DFT results

Calculations on Pd8Te (I4/mmm) (+0.75% uniaxial strain along [110]) with BEEF-vdW yield a N(E) within ~0.2 eV of E_F of 1.045 states/eV per atom.

With RPA@r²SCAN, we obtain for ZnInCaSi2 (I-4m2, #119) an enthalpy of formation of -0.05 eV atom⁻¹.